First-principles data

MACE-MPA-0 (machine-learned potential) predicts that B<sub>2</sub>Nb<sub>4</sub>OSn (space group P-6m2) has a lowest optical phonon frequency at Γ (imaginary shown as negative) of 46.98 1/cm. MACE-MPA-0 (machine-learned potential) predicts that LaNi<sub>4</sub>Zn (space group Cmmm) has an average volume per atom of 14.9 Å³/atom. DFT-r2SCAN predicts that CaIrRuGe2 (space group I-4m2) (on the lattice of CaCoRuGe2) has a lowest optical phonon frequency at Γ (imaginary shown as negative) of 128.0 1/cm. HISS predicts that PtS<sub>2</sub>Se<sub>2</sub>Ti (space group P-3m1) (at 1.5 GPa) (remark: doubtful) has a theoretical minimum direct band gap of 1.005 eV. DFT-PBEsol gives N<sub>4</sub>NbZr<sub>3</sub> (space group Pmm2) an electron-phonon coupling parameter of 0.426 and an electron mean free path (EMFP) at 300 K of 6.402 nm. DFT (LDA) gives ZrWS2Te2 (space group P3m1) (at 4 GPa) an average volume per atom of 20.7 Å³/atom. DFT-PBEsol gives zinc-blende MnN a density of electronic states g(E) within roughly 0.2 eV on either side of the Fermi level of 0.578 states/eV per atom and a ⟨v<sub>F</sub>⟩ of 1.407 10⁵ m/s. Experimentally, unstrained Pt (fcc, Fm-3m) has a plasma energy of 5.15 eV (optical). DFT-r2SCAN predicts that Pt (space group Fm-3m) (+1% biaxial strain in the (110) plane, other dimensions held) has a density of electronic states g(E) within roughly 0.2 eV on either side of the Fermi level of 1.793 states/eV per atom, a ⟨v<sub>F</sub>⟩ of 4.266 10⁵ m/s, a free-carrier plasma energy averaged over all directions of 8.657 eV, a ρ<sub>0λ</sub> averaged over transport directions of 3.671 10⁻¹⁶ Ω m², a strain energy of 5.511 meV per atom and an average in-plane stress (tensile positive) of 5.455 GPa. DFT-PBEsol gives HgMg<sub>4</sub>SeTe<sub>4</sub> (space group Imm2) a direction-averaged hole mass m<sub>h</sub> (harmonic mean) of 0.335 mₑ and a maximum zone-centre phonon frequency ω<sub>max</sub> of the modelled cell of 281.1 1/cm. PET-OMAD-S (machine-learned potential) predicts that TiSiC2 (space group P3m1) (at 6 GPa) has an average volume per atom of 11.2 Å³/atom. DFT-PBEsol gives AlNY<sub>3</sub> (space group Pm-3m) (-0.8% biaxial strain in the (111) plane) an average volume per atom of 20.9 Å³/atom. r²SCAN+D4+SOC predicts that FrLi<sub>3</sub>S<sub>2</sub> (space group P-3m1) (+1% biaxial strain in the (10-10) plane) has an average volume per atom of 33.2 Å³/atom. AM05 predicts that CaIr2As2 (space group I4/mmm) has an average volume per atom of 18.7 Å³/atom. MACE-MPA-0 (machine-learned potential) predicts that Ti8CO (space group Fm-3m) has an average volume per atom of 14.4 Å³/atom. PET-OMAD-S (machine-learned potential) gives ordered AlP<sub>0.25</sub>As<sub>0.75</sub> (space group R3m) a formation energy of -0.46 eV/atom. DFT-PBEsol predicts that BaAuO4 (space group P-1) (on the lattice of BaCuO4) has a lowest optical phonon frequency at Γ (imaginary shown as negative) of 69.36 1/cm.